1. RuCo5La4 in C2/m: r2SCAN volume 20.2 Å³/atom
2. barium cuprate (BaCuO2) in I4_1/amd: r2SCAN+U largest atomic moment 0.55 μB, magnetisation 0.00 T, lead of parallel spins over the best other order -166 meV per magnetic atom
3. ZnSrTe2 in Pmn2_1: r2SCAN calculated band gap 1.27 eV
4. ferroelectric tin thiohypodiphosphate: G0W0 from r2SCAN calculated excess of the least direct gap over the band gap by G0W0, before the exciton 0.09 eV